Simulation summary

crystal; case; theory; remark; arithmetic mean of the H-F ICOHP over added H atoms bonded to 1 F [eV]; avg. H-F bond order from ICOBI, added H on 1 F
HF/α-MoO3(010) adsorption system (3.1 molecules nm⁻², initially clean surface); A = 1.29 nm² per surface cell; r2SCAN+rVV10; "from a provisional projection; the slab may be too thin"; -8.94; 0.61